{"formula": "TaRuCoAl", "sg": "P4mm", "xc": "RPA@r2SCAN", "remark": "doubtful: it includes the strain energy of another functional's geometry", "formation energy per atom [eV per atom]": -0.46}
{"formula": "LiZn2GaO4", "sg": "I-42m", "xc": "GGA-PBEsol", "formation energy per atom [eV per atom]": -1.76}
{"formula": "PGaSO6", "sg": "P312", "xc": "RPA@r2SCAN", "formation energy per atom [eV per atom]": -0.92}
{"formula": "Ti3Rh2NiGaAl2", "sg": "Amm2", "xc": "r²SCAN", "formation energy per atom [eV per atom]": -0.77}
{"formula": "ScZrZn2", "sg": "Fm-3m", "xc": "HSE", "formation energy per atom [eV per atom]": -0.32}
{"formula": "ordered Cd0.25Hg0.75S0.75Se0.25", "sg": "R3m", "xc": "r²SCAN", "formation energy per atom [eV per atom]": -0.38}
{"formula": "HfPd2Zn", "sg": "P63/mmc", "xc": "PET-MAD-S 1.6 (machine-learned potential)", "formation energy per atom [eV per atom]": -0.68}
{"formula": "HfAuAl", "sg": "P-62m", "xc": "r²SCAN", "formation energy per atom [eV per atom]": -0.64}
{"formula": "SnGeSi", "sg": "Imm2", "xc": "GGA-PBEsol", "formation energy per atom [eV per atom]": 0.09}
{"formula": "HfCrSi2C4", "sg": "P3m1", "xc": "GGA-PBEsol", "formation energy per atom [eV per atom]": 0.08}
{"formula": "Ni4InGe3", "sg": "Im-3m", "xc": "r2SCAN+rVV10", "formation energy per atom [eV per atom]": 0.01}
{"formula": "GaSiCN", "sg": "P3m1", "xc": "GGA-PBEsol", "formation energy per atom [eV per atom]": -0.48}